AuSb3Te4Y8 in No. 166 was studied in r2SCAN+rVV10, where its bare plasma frequency ωpl equals 2.25 eV, its root mean square (RMS) electron velocity on the Fermi surface equals 3.68 ×10⁵ m/s, its figure of merit ρ0λ equals 41.8 ×10⁻¹⁶ Ω m², its smallest intraband plasma frequency equals 2.23 eV, its maximum Drude plasma frequency equals 2.30 eV and its resistivity scaling figure of merit ρλ for the best axis equals 41.6 ×10⁻¹⁶ Ω m². Ag2Al3Ba in No. 191 was studied in r2SCAN, where its bare plasma frequency ωpl equals 5.02 eV, its root mean square (RMS) electron velocity on the Fermi surface equals 8.04 ×10⁵ m/s, its figure of merit ρ0λ equals 16.4 ×10⁻¹⁶ Ω m², its smallest intraband plasma frequency equals 4.93 eV, its maximum Drude plasma frequency equals 5.20 eV and its resistivity scaling figure of merit ρλ for the best axis equals 16.1 ×10⁻¹⁶ Ω m². Within r2SCAN, InRhZr in No. 189 is found to have a bare plasma frequency ωpl of 2.57 eV, a root mean square (RMS) electron velocity on the Fermi surface of 2.45 ×10⁵ m/s, a figure of merit ρ0λ of 21.5 ×10⁻¹⁶ Ω m², a smallest intraband plasma frequency of 2.10 eV, a maximum Drude plasma frequency of 3.32 eV and a resistivity scaling figure of merit ρλ for the best axis of 15.1 ×10⁻¹⁶ Ω m². Within r2SCAN, Hf3Ni2Zn3 in No. 189 is found to have a bare plasma frequency ωpl of 4.25 eV, a root mean square (RMS) electron velocity on the Fermi surface of 3.71 ×10⁵ m/s, a figure of merit ρ0λ of 10.9 ×10⁻¹⁶ Ω m², a smallest intraband plasma frequency of 3.44 eV, a maximum Drude plasma frequency of 5.52 eV and a resistivity scaling figure of merit ρλ for the best axis of 6.37 ×10⁻¹⁶ Ω m².